{"formula": "zinc-blende InAs", "sg": "F-43m", "case": "neutral In-on-As antisite, 32-atom cell, As-rich", "xc": "MACE-MPA-0 (machine-learned potential)", "energy of formation [eV]": 1.9}
{"formula": "triclinic Ca4MnCoTa2O12", "sg": "P-1, No. 2", "xc": "DFT (r2SCAN)", "volume [Å^3/atom]": 12}
{"formula": "triclinic Sn3Ge3Si", "sg": "P1, No. 1", "case": "neutral germanium monovacancy (V_Ge) (site 1 of 6), supercell size: 42 atoms", "xc": "hybrid DFT (HSE06)", "average DOS within approximately ±0.4 eV of the Fermi level [states/eV per atom]": 0.141}
{"formula": "RbZnP", "sg": "P63/mmc", "case": "(11-20) surface, 6.1 Å film", "xc": "DFT (LDA)", "calculated band gap Eg [eV]": 0.9}
{"formula": "monoclinic ordered Ge2.5Si1.5C3", "sg": "Cm, No. 8", "case": "phosphorus on the germanium site (P_Ge) (site 5 of 5), 1-in-20 replacement", "xc": "PET-OMat-S (machine-learned potential)", "energy of substitution [eV]": 0.0}
{"formula": "Mn6Co5Pt", "sg": "Immm", "case": "(001) surface, 12.1 Å film", "xc": "HISS", "remark": "doubtful: it includes the strain energy of another functional's geometry", "surface energy per unit area [J m-2]": 0.9}
{"formula": "cubic CaMgGa2(110) surface", "sg": "Fm-3m, No. 225", "case": "slab thickness = 9.8 Å", "xc": "DFT (LDA)", "calculated band gap Eg [eV]": 0.0}
{"formula": "trigonal AgTeF6", "sg": "P-31c, No. 163", "case": "chlorine on the fluorine site (Cl_F), 1-in-24 replacement", "xc": "hybrid DFT (HSE06)", "average DOS within approximately ±0.4 eV of the Fermi level [states/eV per atom]": 0.171}